AlN (space group P6_3mc, #186), cleavage through a sheet of Sn on Al sites in the (10-10) plane, wurtzite structure, 1.62 Sn per nm² or 1 per 4 primitive cells of the plane, neutral cell, cut between atomic planes 1.79 Å apart, with Al and N outermost on both sides, with Sn on the relaxed surface after cleaving by DFT (r2SCAN) (remark: may depend on the slab's thickness; on a k-mesh that may miss the band edges) => computed band gap of the slab (with its surface states) 1.04 eV